Computed values

ordered Ge₀.₂₅Si₀.₇₅O₂ (P2/m)
functional: HSE06@PBE
calculated widest gap in the density of states around EF: 5.517 eV
calculated gap between the highest occupied and lowest unoccupied levels: 5.517 eV